| formula | method | shortest adsorbate-to-substrate O–Pt bond distance [Å] | shortest adsorbate-to-substrate C–Pt bond distance [Å] | longest C–C bond in the adsorbed species [Å] | d_max(C-O) within the adsorbate [Å] | O–Si bond length in the adsorbate [Å] | d_max(Si-C) within the adsorbate [Å] |
|---|---|---|---|---|---|---|---|
| adsorbed Si(CH3)3(OC(CH3)(CHC(CH3)(O))) species on the (111) facet of Pt | rev-vdW-DF2 | 2.17 | 2.12 | 1.54 | 1.37 | 1.69 | 1.88 |